Computed values

Task: estimate the hybrid DFT (HSE06) result for Cu₂Pd (space group I4/mmm).
Answer: calculated band gap 0.00 eV

Q: What does BEEF-vdW give for the Mo₅WTa₆(001) surface (space group Immm) (20.3 Å thick)?
A: The calculated band gap is 0.00 eV.

Q: What does hybrid DFT (HSE06) give for the ordered Ba₀.₅Ca₀.₅O(010) surface (space group Pnma) (5.5 Å thick)?
A: The calculated band gap is 2.44 eV.

Task: estimate the hybrid DFT (HSE06) result for Au₂Pt (space group P3̄m1).
Answer: calculated band gap 0.00 eV

Task: estimate the hybrid DFT (HSE06) result for Sn₂Pd₃Sc₂ (space group R3m).
Answer: calculated band gap 0.00 eV

Q: What does hybrid DFT (HSE06) give for Sc2MnGe2 (space group P4/mbm) (remark: not the ground state)?
A: The calculated band gap is 0.00 eV.

Q: What does hybrid DFT (HSE06) give for Cu₂CaAsP (space group P3m1)?
A: The calculated band gap is 0.00 eV.

Q: What does DFT (r2SCAN) give for the AgBSe₂(110) surface (space group I4̄2d) (6.0 Å thick)?
A: The calculated band gap is 1.95 eV.